Calculated properties

We ran r2SCAN+rVV10 on a film of Ta2Si (101) on Mg2Ge (111) (remark: this method failed a lab check: work of separation) and found that its work of separation is 2.06 J m-2.
We ran r2SCAN+rVV10 on a film of InGa3N4 (010) [wurtzite (11-20)] on Si (110), fit 2 and found that its work of separation is 2.49 J m-2, its shortest nearest-neighbour distance across the interface is 1.76 Å and its interface dipole potential is -0.899 eV.
When the HfN (100)/cubic ZnS (110) interface is calculated with r2SCAN+rVV10 with HSE06 band edges (remark: this method failed a lab check: a barrier's change between two metals on one substrate), the ΦBn is 1.23 eV and the ΦBp is 2.18 eV.
When orthorhombic B8 C4 Ta3 Ti1 V8 (Cmmm, orthorhombic) is calculated with GGA-PBEsol, the modulus of rigidity (G) is 197 GPa and the E is 485 GPa.
When the (105) surface plane of tetragonal Nb1 W9 (P4/mmm, tetragonal) is calculated with r2SCAN meta-GGA, the electron work function is 4.8 eV.
When a film of Pt6Si5 (001) on NaBr (100) is calculated with r2SCAN+rVV10, the shortest nearest-neighbour distance across the interface is 2.65 Å and the interface dipole potential is 1.34 eV.
We ran r2SCAN with HSE06 band edges on Pt3Au deposited on SiO2 (remark: a learned potential made the glass; doubtful) and found that its ΦBp is 4.12 eV.
When a film of V2AlC (0001) on LaRu2 (111) is calculated with r2SCAN+rVV10, the work of separation is 3.32 J m-2, the shortest nearest-neighbour distance across the interface is 2.22 Å and the ΔΦ (V2AlC relative to LaRu2) is 2.69 eV.
We ran r2SCAN+rVV10 with HSE06 band edges on the LaOF (101)/trigonal La2O3 (0001) interface and found that its Ev(LaOF) - Ev(La2O3) is -0.109 eV and its Ec(LaOF) - Ec(La2O3) is 1.01 eV.
When Fm-3m NaCl(100) on I-42d AgAlS2(110) is calculated with r2SCAN+rVV10 with HSE06 band edges, the Ev(NaCl) - Ev(AgAlS2) is -2.81 eV and the Ec(NaCl) - Ec(AgAlS2) is 0.679 eV.
We ran r2SCAN+rVV10 with HSE06 band edges on the ZrTe3 (001)/Ge (100) interface (remark: this method failed a lab check: a barrier's change between two metals on one substrate) and found that its ΦBn is 0.688 eV and its ΦBp is -0.0169 eV.
We ran r2SCAN+rVV10 on Pnma SnSe(100) on R-3c Al2O3(01-12), fit 2 and found that its work of separation is 0.480 J m-2, its shortest nearest-neighbour distance across the interface is 2.70 Å and its interface dipole potential is 0.178 eV.
When monolayer Sb2Te3 on TiC(100) is calculated with r2SCAN+rVV10, the work of adhesion W_adh for rigid separation is 0.484 J m-2, the vertical separation dz at the interface is 2.98 Å, the WF of the contact is 4.65 eV and the sheet-induced vacuum level shift is -0.125 eV.
When P63/mmc TaS2(0001) on Fm-3m La(111), fit 2 is calculated with r2SCAN+rVV10, the work of separation is 2.75 J m-2, the shortest nearest-neighbour distance across the interface is 2.74 Å and the ΔΦ (TaS2 relative to La) is 2.68 eV.
We ran r2SCAN+rVV10 with HSE06 band edges on the SnTe (110)/InSb (110) interface and found that its Ev(SnTe) - Ev(InSb) is 0.156 eV and its Ec(SnTe) - Ec(InSb) is 0.322 eV.
When P63mc GaN(11-20) on I4/mcm Ba3SiO5(110) is calculated with r2SCAN+rVV10, the work of separation is 1.73 J m-2, the shortest nearest-neighbour distance across the interface is 1.90 Å and the interface dipole potential is 2.64 eV.
When Fm-3m NaI(100) on I4/mmm Ca4As2O(001) is calculated with r2SCAN+rVV10, the work of separation is 0.719 J m-2, the shortest nearest-neighbour distance across the interface is 3.06 Å and the interface dipole potential is 0.361 eV.
We ran r2SCAN+rVV10 on F-43m ZnS(110) on Ia-3 Lu2O3(110) and found that its work of separation is 1.53 J m-2, its shortest nearest-neighbour distance across the interface is 1.94 Å and its interface dipole potential is 2.66 eV.
When tetragonal Re1 W9 (P4/mmm, tetragonal) is calculated with r2SCAN meta-GGA, the E_f is 0.0 eV/atom.
We ran r2SCAN+rVV10 on a film of YB4 (100) on MnPt (110) and found that its work of separation is 3.17 J m-2, its shortest nearest-neighbour distance across the interface is 2.12 Å and its ΔΦ (YB4 relative to MnPt) is -0.771 eV.
When a film of SrO (100) on LaOS (110) is calculated with r2SCAN+rVV10, the work of separation is 0.817 J m-2, the shortest nearest-neighbour distance across the interface is 2.30 Å and the interface dipole potential is -0.439 eV.
When a film of Sr (0001) on HfB12 (100) is calculated with r2SCAN+rVV10, the work of separation is 2.24 J m-2, the shortest nearest-neighbour distance across the interface is 2.53 Å and the ΔΦ (Sr relative to HfB12) is -1.90 eV.
We ran r2SCAN+rVV10 with HSE06 band edges on the TiSi2 (111) (Fddd)/BaO (100) interface (remark: this method failed a lab check: a barrier's change between two metals on one substrate) and found that its ΦBn is 0.448 eV and its ΦBp is 2.78 eV.
When the Ba2ZnSb2 (110)/MnTe (0001) interface is calculated with r2SCAN+rVV10 with HSE06 band edges, the Ev(Ba2ZnSb2) - Ev(MnTe) is 0.801 eV and the Ec(Ba2ZnSb2) - Ec(MnTe) is 0.351 eV.
We ran r2SCAN+rVV10 on a film of SiO2 (001) (P4_12_12) on tetragonal ZrO2 (001) and found that its work of separation is 2.95 J m-2, its shortest nearest-neighbour distance across the interface is 1.64 Å and its interface dipole potential is 1.42 eV.
We ran r2SCAN+rVV10 with HSE06 band edges on Pm-3m KMgF3(100) on Pnma SrSnO3(010) and found that its Ev(KMgF3) - Ev(SrSnO3) is -3.53 eV and its Ec(KMgF3) - Ec(SrSnO3) is 2.70 eV.
We ran r2SCAN+rVV10 with HSE06 band edges on the IrP3 (100)/Cu3NbSe4 (100) interface and found that its Ev(IrP3) - Ev(Cu3NbSe4) is 1.23 eV and its Ec(IrP3) - Ec(Cu3NbSe4) is -0.228 eV.
We ran r2SCAN+rVV10 on a film of KF (100) on CsPbF3 (100) and found that its work of separation is 0.298 J m-2, its shortest nearest-neighbour distance across the interface is 2.61 Å and its interface dipole potential is -0.105 eV.
When the KPrO2 (10-14)/rhombohedral GeTe (11-20) interface is calculated with r2SCAN+rVV10 with HSE06 band edges (remark: 4f levels left out), the Ev(KPrO2) - Ev(GeTe) is -2.11 eV and the Ec(KPrO2) - Ec(GeTe) is 2.20 eV.
We ran r2SCAN+rVV10 on a film of MoO3 (100) on SrSb2O6 (10-12) and found that its work of separation is 0.297 J m-2, its shortest nearest-neighbour distance across the interface is 2.46 Å and its interface dipole potential is -0.229 eV.
When a film of BaS (100) on BaO (100) is calculated with r2SCAN+rVV10, the work of separation is 0.393 J m-2, the shortest nearest-neighbour distance across the interface is 2.63 Å and the interface dipole potential is 0.630 eV.
When a film of CdTe (100) on MgTa2O6 (100) is calculated with r2SCAN+rVV10, the work of separation is 0.422 J m-2, the shortest nearest-neighbour distance across the interface is 2.43 Å and the interface dipole potential is -0.155 eV.